With r2SCAN, we obtain for an O atom (bonded to 2 In and 1 Ga; 3.87 Å from the defect) at interstitial H (charge +1; as a hydroxyl; nearest metals Ga at 2.4 Å, Ga at 2.5 Å, In at 2.5 Å, In at 2.6 Å and Zn at 3.3 Å) in amorphous InGaZnO4 (remark: not checked against measurements; a learned potential made the glass; without the cell's charged background, about 0.2 eV higher per unit of positive charge; with the core hole its sign may differ) an initial-state O 1s core-level binding energy shift relative to the O average in the defect-free film of 0.27 eV and a change in the atom's initial-state O 1s binding energy on introducing the defect of 0.12 eV.